DFT results

Compound  Symmetry  Case  Theory  Remark  Result
isolated Rh atom dissolved in borosilicate glass (B/Si = 4/15)  -  E_F = E_CBM − E_g/2  r²SCAN+rVV10 on r²SCAN geometries  not checked against measurements; the glass is a bond-switching model  ground-state charge state 1 e
CSi  P6₃mc  W_Si at the Si core of the basal-plane 30° Shockley partial dislocation, 4H polytype, Burgers vector 1/3⟨1-100⟩, line along ⟨11-20⟩, glide plane (0001), core structure: glide set, with its core atoms paired along the line, one defect per 12.3 Å of line  HSE06 on r²SCAN geometries  not checked against measurements  thermodynamically stable defect charge state at the core, midgap Fermi level 1 e; lowest-formation-energy charge state in the bulk crystal, E_F at midgap 1 e; ε(+2/+1) − E_VBM,bulk at the core 0.78 eV; ε(+1/0) − E_VBM,bulk at the core 1.75 eV; bulk defect level (+2/+1) above E_v 1.03 eV; bulk defect level (+1/0) above E_v 1.69 eV
excess Rh atom in non-crystalline Si₄O₅N₂  -  E_F = E_CBM − E_g/2  r²SCAN+rVV10 on r²SCAN geometries  not checked against measurements; a learned potential made the glass; no lower charge was tried  ground-state charge state 0.00 e
extra Sr atom in porous OSG (SiCOH) with CH3:Si = 2:3  -  E_F = E_CBM − E_g/2  r²SCAN+rVV10 on r²SCAN geometries  not checked against measurements; the glass is a bond-switching model  ground-state charge state 2 e